Computed values

compound & symmetry & case & theory & remark & result \\
\hline
AlBP$_2$ & P$\bar{3}$m1 & at 4 GPa & PBE+D3(BJ) & - & DOS within ~0.2 eV of E$_F$ 0.286 states/eV per atom \\
Fe2AuGa & P4/mmm & on the lattice of Re2AuGa & PBEsol & - & DOS within ~0.2 eV of E$_F$ 1.096 states/eV per atom; mean Fermi speed 2.550 10⁵ m/s; spin polarization around the Fermi energy -65.75 %; largest local magnetic moment (spin contribution) 2.478 Bohr magnetons \\
ScBP$_2$ & P$\bar{3}$m1 & - & rev-vdW-DF2 & - & DOS within ~0.2 eV of E$_F$ 0.261 states/eV per atom \\
RuCoNiSi$_6$ & P3m1 & +3.6% shear strain between [1-100] and [11-20] & revPBE & - & DOS within ~0.2 eV of E$_F$ 0.376 states/eV per atom \\
MgAl$_2$CGe & P3m1 & -2.4% uniaxial strain along [0001] & WC & - & DOS within ~0.2 eV of E$_F$ 0.144 states/eV per atom \\
Hf$_2$TiC$_2$O & I4/mmm & on the lattice of Hf2TiN2O & r2SCAN & - & DOS within ~0.2 eV of E$_F$ 0.292 states/eV per atom \\
Heusler LiAg$_2$In & Fm$\bar{3}$m & - & RPBE & - & DOS within ~0.2 eV of E$_F$ 0.270 states/eV per atom; mean Fermi speed 12.68 10⁵ m/s \\
Hg$_3$SiTe & Pmmm & - & LDA (VWN) & doubtful & DOS within ~0.2 eV of E$_F$ 0.282 states/eV per atom \\
Ni$_3$Sn & R$\bar{3}$m & - & r2SCAN & - & DOS within ~0.2 eV of E$_F$ 0.940 states/eV per atom; mean Fermi speed 2.587 10⁵ m/s; spin polarization around the Fermi energy -56.18 %; largest local magnetic moment (spin contribution) 0.908 Bohr magnetons \\
PdPtS$_2$ & R3m & - & PBEsol & - & DOS within ~0.2 eV of E$_F$ 0.552 states/eV per atom; mean Fermi speed 5.759 10⁵ m/s \\
GaInSb2 & P3m1 & -2% biaxial strain in the (0001) plane & LDA & - & DOS within ~0.2 eV of E$_F$ 0.034 states/eV per atom; average of the two in-plane principal stresses (tension taken as positive) -2.314 GPa \\
NiAs-type NiBi & - & -1% uniaxial strain along [0001] & PBEsol & - & DOS within ~0.2 eV of E$_F$ 0.634 states/eV per atom; mean Fermi speed 6.312 10⁵ m/s; energy difference ΔE with respect to the unstrained lattice 0.540 meV/atom; σ (uniaxial, tension positive) -1.004 GPa \\
Ag$_2$Cu$_2$PF & P4mm & at 20 GPa & AM05 & - & DOS within ~0.2 eV of E$_F$ 0.243 states/eV per atom \\
IrPt$_2$NiSi$_4$ & Pm & -4.5% biaxial strain in the (001) plane & PBE & - & DOS within ~0.2 eV of E$_F$ 0.273 states/eV per atom \\
Ni$_5$Mg$_4$Ga & P4/m & - & PBE & - & DOS within ~0.2 eV of E$_F$ 0.604 states/eV per atom \\
Ga$_3$NPAs & P3m1 & -1.2% biaxial strain in the (11-20) plane & PBEsol & - & DOS within ~0.2 eV of E$_F$ 0.085 states/eV per atom; energy difference ΔE with respect to the unstrained lattice 2.553 meV/atom; average of the two in-plane principal stresses (tension taken as positive) -2.105 GPa \\